Calculations on the silver strontium tin chloride Ag2SrSnCl6 (R3) with PBE0 yield a bulk modulus of 24 GPa.
Calculations on the Sc-Nb-Rh compound ScNbRh4 (F-43m) with optPBE-vdW yield a bulk modulus of 200 GPa.
Calculations on ordered Ta0.5Nb0.5GeSi (C2/m) with MACE-MPA-0 (machine-learned potential) yield a bulk modulus of 170 GPa.
Calculations on the lutetium rhodium hydride LuRhH6 (R-3m) with SevenNet-0 (machine-learned potential) yield a bulk modulus of 89 GPa.
With GGA-PBEsol, we obtain for the tungsten vanadium carbide WV2C3 (Amm2) a bulk modulus of 329 GPa.
With MACE-MPA-0 (machine-learned potential), we obtain for the Ta-Pt-Sn compound TaPt6Sn (P4/mmm) a bulk modulus of 213 GPa.
Calculations on the lead tin oxide Pb3SnO6 (R-3) with MACE-MPA-0 (machine-learned potential) yield a bulk modulus of 93 GPa.
Calculations on CuTlSe2 (I-42d) with r²SCAN yield a bulk modulus of 47 GPa.
Calculations on the nickel palladium silicide Ni7PdSi4 (I-42m) with GGA-PBEsol yield a bulk modulus of 186 GPa.
With GGA-PBEsol, we obtain for ordered Zn0.5Cd0.5Se0.75Te0.25 (Pm) a bulk modulus of 52 GPa.
With GGA-PBEsol, we obtain for Co2LiSn (Fm-3m) a bulk modulus of 143 GPa.
With vdW-DF-cx, we obtain for MoSeTe (R3m) a bulk modulus of 48 GPa.
Calculations on ordered Ti1.5Hf0.5In (P4/mmm) with GGA-PBEsol yield a bulk modulus of 109 GPa.
Calculations on ordered Y3Sn0.5Ge0.5C (Fm-3m) with GGA-PBEsol yield a bulk modulus of 89 GPa.
Calculations on the lutetium zirconium germanide LuZrGe4 (Pm) with GGA-PBEsol (remark: doubtful: it relaxed to a cell whose proportions differ from the given one's by over 8%) yield a bulk modulus of 100 GPa.
Calculations on Mg4CdSe5 (R3m) with GGA-PBEsol yield a bulk modulus of 49 GPa.
With PET-MAD-S 1.6 (machine-learned potential), we obtain for the lithium copper titanium sulfide Li2Cu2TiS4 (I-42m) a bulk modulus of 43 GPa.
Calculations on Sn5GeAs6 (Cm) with MACE-MPA-0+D3(BJ) (machine-learned potential) yield a bulk modulus of 36 GPa.
Calculations on Li2HgSiSe4 (I-42m) with HISS yield a bulk modulus of 41 GPa.
Calculations on Mg2LiInS4 (I-42m) with GGA-PBEsol yield a bulk modulus of 47 GPa.
Calculations on the zirconium platinum silicide ZrPtSi (Pnma) with GGA-PBEsol yield a bulk modulus of 200 GPa.
Calculations on the hafnium vanadium carbide HfV2C2 (R-3m) with SevenNet-l3i5 (machine-learned potential) yield a bulk modulus of 172 GPa.
With PET-OMat-S (machine-learned potential), we obtain for the cesium rubidium gold bromide CsRb3AuBr3 (Amm2) a bulk modulus of 11 GPa.
Calculations on Sc3Li2Zn (P4/mmm) with GGA-PBEsol yield a bulk modulus of 46 GPa.